Calculated properties

Ga-doped InP (F-43m, 6.1×10²⁰ cm⁻³, 3.12% of In sites substituted), periodic array of neutral dopants, at the undoped r2SCAN+rVV10 lattice, no spin-orbit coupling
functional: DFT (r2SCAN)
remark: not checked against measurements
electron–dopant scattering potential (rms matrix element × cell volume) for states 0.93 Å⁻¹ apart and 0.90 eV from the band edge: 66 eV Å³

InGaZnO4:Sc (R3m, 11.1% substitution on the Ga site, [Sc] = 1.4×10²¹ cm⁻³), crystal with Ga and Zn in separate layers, periodic array of neutral dopants, at the undoped r2SCAN lattice, no spin-orbit coupling
functional: DFT (r2SCAN)
remark: not checked against measurements
electron–dopant scattering potential (rms matrix element × cell volume) for states 0.73 Å⁻¹ apart and 1.51 eV from the band edge: 59 eV Å³

InGaZnO4:La (R3m, 11.1% substitution on the Zn site, [La] = 1.4×10²¹ cm⁻³), crystal with Ga and Zn in separate layers, periodic array of neutral dopants, at the undoped r2SCAN lattice, no spin-orbit coupling
functional: DFT (r2SCAN)
remark: not checked against measurements
electron–dopant scattering potential (rms matrix element × cell volume) for states 0.73 Å⁻¹ apart and 1.51 eV from the band edge: 12 eV Å³

Al-doped wurtzite CdS (P6₃mc) with Al on 1.39% of the Cd sites (2.8×10²⁰ cm⁻³), periodic array of neutral dopants, at the undoped r2SCAN+rVV10 lattice, no spin-orbit coupling
functional: LAK on r²SCAN geometries
remark: not checked against measurements
electron–dopant scattering potential (rms matrix element × cell volume) for states 0.31 Å⁻¹ apart and 0.46 eV from the band edge: 120 eV Å³

Fd-3m Si_(1−x)Pb_x with x = 0.781% (3.9×10²⁰ substitutional Pb atoms per cm³), periodic array of neutral dopants, at the undoped r2SCAN lattice, no spin-orbit coupling
functional: HSE06 on r²SCAN geometries
remark: not checked against measurements
electron–dopant scattering potential (rms matrix element × cell volume) for states 0.58 Å⁻¹ apart and 0.04 eV from the band edge: 25 eV Å³

cubic SrTiO3 (Pm-3m) with F on 4.17% of the O sites (2.1×10²¹ cm⁻³), periodic array of neutral dopants, at the undoped r2SCAN lattice, no spin-orbit coupling
functional: LAK on r²SCAN geometries
remark: not checked against measurements; forms that distort the whole host were lower
electron–dopant scattering potential (rms matrix element × cell volume) for states 0.80 Å⁻¹ apart and 0.09 eV from the band edge: 13 eV Å³

BAs (space group F-43m) doped with Se to 1.1×10²¹ cm⁻³ (3.12% substitution of As), periodic array of neutral dopants, at the undoped r2SCAN lattice, no spin-orbit coupling
functional: HSE06 on r²SCAN geometries
remark: not checked against measurements
electron–dopant scattering potential (rms matrix element × cell volume) for states 0.66 Å⁻¹ apart and 0.01 eV from the band edge: 6 eV Å³

GaSb (F-43m) with Te on 1.56% of the Sb sites (2.7×10²⁰ cm⁻³), periodic array of neutral dopants, at the undoped r2SCAN+rVV10 lattice, no spin-orbit coupling
functional: TASK on r²SCAN geometries
remark: not checked against measurements
electron–dopant scattering potential (rms matrix element × cell volume) for states 0.89 Å⁻¹ apart and 0.18 eV from the band edge: 97 eV Å³

GaN (P63mc) with In on 6.25% of the Ga sites (2.7×10²¹ cm⁻³), periodic array of neutral dopants, at the undoped r2SCAN lattice, no spin-orbit coupling
functional: HSE06 on r²SCAN geometries
remark: not checked against measurements
electron–dopant scattering potential (rms matrix element × cell volume) for states 0.61 Å⁻¹ apart and 1.21 eV from the band edge: 42 eV Å³

Cl-doped ZnSe (F-43m, 6.9×10²⁰ cm⁻³, 3.12% of Se sites substituted), periodic array of neutral dopants, at the undoped r2SCAN lattice, no spin-orbit coupling
functional: DFT (r2SCAN)
remark: not checked against measurements
electron–dopant scattering potential (rms matrix element × cell volume) for states 0.55 Å⁻¹ apart and 1.38 eV from the band edge: 20 eV Å³